Computed values

Calculations on AlH2Cp adsorbed on Al/Ru-terminated RuAl(110) with rev-vdW-DF2 (remark: an adsorbate's ring lies on the surface, and has nearly left its metal) yield a d_min(Al–Ru), adsorbate Al to surface Ru of 2.45 Å, a shortest adsorbate-surface Al-Al bond length of 2.57 Å, a d_min(C–Ru), adsorbate C to surface Ru of 2.23 Å, a d_min(H–Ru), adsorbate H to surface Ru of 1.70 Å, a longest intra-adsorbate C-C bond length of 1.53 Å and an intramolecular Al–C bond length of the adsorbed species of 2.03 Å.